Computed values

* ordered KCrTe₁.₇₅Se₀.₂₅ (P3m1): r2SCAN+rVV10 (remark: the magnetic order is undecided) magnetic moment 0.0 μB per atom
* Ba₇H₁₂ (P-6): r2SCAN (remark: the magnetic order is undecided) magnetic moment 0.1 μB per atom